Calculated properties

compound & symmetry & system & method & electron affinity χ [eV] \\
\hline
LaInOSe$_{2}$ (101) & P4/nmm, #129 & 7.8 Å film & HSE06 & 2.40 \\
ordered Si$_{0.5}$Ge$_{0.25}$Sn$_{0.25}$ (100) & P2/m, #10 & 20.0 Å film, hydrogen-capped & HISS+SOC & 3.73 \\